formula	space group	case	method	energy ħω_pl of the lowest plasma resonance (highest-conductivity or mean polarisation) [eV]
HfOsP	P-62m	wavelength: 633, thickness: 10	r²SCAN, for the best-conducting or the mean polarisation	22.86